crystal, symmetry, system, theory, remark, calculated band gap [eV], measured
C2 In1 Nb4 P1, P-6m2, "(11-20) facet, slab thickness = 4.8 Å", GGA-PBEsol, -, 0.00, -
Ge1 Ni1 Rh1, F-43m, -, HSE06, -, 0.00, -
Ni5 Sc4 Zr1, P4/mmm, "(101) facet, slab thickness = 6.1 Å", GGA-PBEsol, -, 0.00, -
Pt2 Rh1, -, "(001) surface slab, ~12 Å thick, outermost Pt replaced by Ir", HSE06, -, 0.00, -
As1 Cd1 K1, P4/nmm, "(100) facet, slab thickness = 11.3 Å", HSE06, -, 0.75, -
B1 Br1 Mg2 N2, -, "(010) surface slab, ~10 Å thick, outermost B replaced by P", HISS, -, 3.25, -
Sc5Si3, I4/mcm, "(101) surface, 11.9 Å film", r²SCAN, -, 0.00, "bulk Sc5Si3 (P63/mcm): band gap = 0 eV (metallic, no gap)"
CuAg2O, C2/m, -, HSEsol, -, 0.00, -
B2 O9 S2, C2, "two-dimensional crystal, 1L", HSE06+D3, -, 9.48, -
Al1 Co1 Hf1 Ir1, F-43m, "(110) facet, slab thickness = 6.5 Å", r²SCAN, -, 0.00, -
In2 O1 Ti6, Fm-3m, -, PBEsol+DMFT, -, 0.00, -
Ag1 Ge1 Ni1 Sr1, P4/nmm, "(100) facet, slab thickness = 4.0 Å", GGA-PBEsol, -, 0.00, -
S2 Sn3 Te2, C2/m, -, GGA-PBEsol, -, 0.00, -
Cu1 Ga1 N2 Ti4, P-6m2, "(11-20) facet, slab thickness = 5.9 Å", HSE06, -, 0.00, -
Co1 Mn1 Te2, P-4m2, -, LDA, doubtful, 0.00, -
Li1 Se2 Zr1, P-3m1, "(11-20) facet, slab thickness = 11.0 Å", mBEEF, -, 0.00, -
Ba2As, Fm-3m, "(110) surface, 16.4 Å film", HSE06, -, 0.00, -
Ga2 La1 Pt1, -, "(001) surface slab, roughly 9 angstroms thick, using the ordered phase's crystallographic axes", HISS, -, 0.00, -
Ag1 Cu4 Pt2, R3m, "(11-20) facet, slab thickness = 5.4 Å", r²SCAN, -, 0.00, -
Ir2 Ni1 Sc3, P4/mmm, "(101) facet, slab thickness = 9.0 Å", r²SCAN, -, 0.00, -
ordered Cd0.75Zn0.25S, R3m, "(11-20) facet, slab thickness = 10.1 Å", HISS, -, 3.15, -
Ag2 Au8 Cr1, P-1, "(010) facet, slab thickness = 9.8 Å", HISS, not the ground state, 0.00, -
Cd4 Hg1 Se1 Te4, Cm, -, HISS, -, 1.33, -
In2Ga2PSb3, P3m1, "(11-20) surface, 6.5 Å film", r²SCAN+D3(BJ)-ATM, -, 0.85, -